Compound	Space group	Functional	Result
monoclinic Sr2W3O10	C2/m, #12	r2SCANh	formation energy -2.61 eV/atom
tetragonal Th2Rh2Cd	P4/mbm, #127	rev-vdW-DF2	calculated band gap 0.00 eV
Bi4Nb2O11	P-1	r2SCAN	formation energy -2.01 eV/atom
Zn2PI	I-42d	r2SCAN	density 4.67 g/cm³; energy above competing phases -12 meV/atom; cohesive energy 2.35 eV/atom
tetragonal Cd2GeSe4	I-4, #82	r2SCAN	electronic permittivity by r2SCAN 7.08
monoclinic Ba3PdIn2	C2/c, #15	r2SCAN	bulk modulus 25 GPa
tetragonal Ba3TiS5	I4/mcm, #140	r2SCAN	density 4.10 g/cm³; energy above competing phases -6 meV/atom; cohesive energy 5.04 eV/atom
orthorhombic BaZnS2	Pnma, #62	strained cells' stresses (r2SCAN+rVV10)	longitudinal modulus, as AMSET was given it 93 GPa